[DFT (PBEsol)] YSc₄AlN₆ (C2/m, no. 12), (100) surface plane, thickness t = 9.5 Å: ionisation energy = 3.20 eV
[HISS+SOC] Hf₂RuPdBi₂ (I4̄2d, no. 122), (010) surface plane, thickness t = 9.0 Å: ionisation energy = 3.99 eV
[DFT-LDA] GaAlBAs₃ (Cm, no. 8), (010) surface plane, thickness t = 9.4 Å: ionisation energy = 5.28 eV
[PBEsol+D3(BJ)] B1 KBr, (001) surface plane, thickness t = 9.8 Å: ionisation energy = 5.72 eV [experiment: KBr (Fm-3m): ionisation energy = 8.37 eV (photoelectric threshold)]
[rev-vdW-DF2] CdI2, sheet: ionisation energy = 6.51 eV
[DFT (PBEsol)] CaI2, sheet: ionisation energy = 6.67 eV
[HISS] In4GaP4As (Imm2), (010) surface, 6.2 Å film: ionisation energy = 5.65 eV
[r2SCAN+D3(BJ)-ATM] SrCaO₂ (P4/mmm, no. 123), (110) surface plane, thickness t = 7.4 Å: ionisation energy = 3.77 eV
[HSE06 hybrid DFT] KAg3Te2 (C2/m), (100) surface, 15.7 Å film: ionisation energy = 4.27 eV
[HSE06 hybrid DFT] AlBAs₂ (P4̄m2, no. 115), (100) surface plane, thickness t = 12.8 Å: ionisation energy = 5.06 eV
[HSE06 hybrid DFT] Ca₂SF₂, (11-20) film, film thickness ~10 Å, plane indexed on the ordered lattice, Pb replacing the outermost Ca atoms: ionisation energy = 5.47 eV
[PBEsol+D3(BJ)] Be3ZnCd2Se3Te3 (P31m), (10-10) surface, 12.2 Å film: ionisation energy = 5.47 eV